Computed values

HfTiZrNi4Si4 in Imm2, #44
functional: HSE06
calculated band gap: 0.0 eV

Pd3Sb2 in Ibam, #72
functional: HSEsol
calculated band gap: 0.0 eV